LDA predicts that Ge2Al2O5 (P-3m1) (remark: doubtful: it includes the strain energy of another functional's geometry) has an energy of formation of -2.14 eV/atom. PBEsol gives sulvanite-type Cu3TaTe4 an energy of formation of -0.22 eV/atom. r²SCAN predicts that CdHgSTe (R3m) has an energy of formation of -0.38 eV/atom. PBE+U predicts that Eu2Ni3Ge2 (Pmma) has an energy of formation of -0.46 eV/atom. RPBE gives Pb3Ge5 (Cm) (remark: doubtful: it includes the strain energy of another functional's geometry) an energy of formation of 0.21 eV/atom. PBE predicts that RuIr2NbO8 (Cmm2) (remark: doubtful: it includes the strain energy of another functional's geometry) has an energy of formation of -1.29 eV/atom. PET-OMat-S (machine-learned potential) gives TiPt2Se4Te2 (C2/m) (remark: doubtful: it relaxed to a cell whose proportions differ from the given one's by over 8%) an energy of formation of -0.52 eV/atom. MACE-MPA-0 (machine-learned potential) gives InLiS (P4/mmm) an energy of formation of -0.54 eV/atom. PBEsol predicts that HfZrO3Se (Pmm2) has an energy of formation of -2.84 eV/atom. PBE predicts that SnGe2Se3 (Cm) has an energy of formation of -0.29 eV/atom. PBEsol gives Ru2NbN3 (P-3m1) (remark: doubtful: it includes the strain energy of another functional's geometry) an energy of formation of -0.06 eV/atom. TPSS gives InSrN (P42/mmc) (remark: doubtful: it includes the strain energy of another functional's geometry) an energy of formation of -0.18 eV/atom. PBE+D3(BJ) predicts that AsSbSe3 (Pnma) has an energy of formation of -0.18 eV/atom. rev-vdW-DF2 predicts that NbWS2Te2 (P3m1) (remark: doubtful: it includes the strain energy of another functional's geometry) has an energy of formation of -0.58 eV/atom. PBEsol gives Cs2ClBr (P4mm) (remark: doubtful: it includes the strain energy of another functional's geometry) an energy of formation of -1.93 eV/atom. LDA predicts that ZrTi2PdSi4 (Pmmm) has an energy of formation of -0.57 eV/atom. LDA predicts that HgZnS2 (P63mc) has an energy of formation of -0.57 eV/atom. TPSS predicts that PdSi2 (P63/mmc) (remark: doubtful: it includes the strain energy of another functional's geometry) has an energy of formation of 0.12 eV/atom. PBE+U predicts that NaSrNiF6 (P-31c) has an energy of formation of -2.97 eV/atom. PBE predicts that Ti3NbNi2Al6 (P2/m) has an energy of formation of -0.44 eV/atom. MACE-MPA-0 (machine-learned potential) predicts that V2Pt2SSe7 (P3m1) (remark: doubtful: it includes the strain energy of another functional's geometry) has an energy of formation of -0.48 eV/atom. r²SCAN predicts that SrAl2HfO6 (Imm2) has an energy of formation of -3.33 eV/atom. r2SCAN+rVV10 gives VCr2AlO6 (R3) (remark: not the ground state; doubtful: it includes the strain energy of another functional's geometry) an energy of formation of -2.72 eV/atom. PBE predicts that AgCd2CCl (Imma) (Cm ordering) has an energy of formation of 0.27 eV/atom.